Simulation summary

Formula	System	Theory	Remark	Initial-state N 1s binding-energy shift from the perfect crystal (one atom 1.2 Å from the defect's centre) [eV]	Initial-state N 1s binding-energy shift from the perfect crystal (one atom 2.0 Å from the defect's centre, the lower in value of 2 sorts there) [eV]	Initial-state N 1s binding-energy shift from the perfect crystal (mean over 2 atoms 2.0 Å from the defect's centre, the higher in value of 2 sorts there) [eV]	Initial-state N 1s binding-energy shift from the perfect crystal (mean over 2 atoms 3.7 Å from the defect's centre) [eV]	Initial-state N 1s binding-energy shift from the perfect crystal (one atom 3.9 Å from the defect's centre) [eV]
gallium nitride	Be_i-B_Ga complex, in the q = 0 charge state	r2SCAN	such values missed their lab check	-0.31	-0.11	0.34	-0.46	-0.02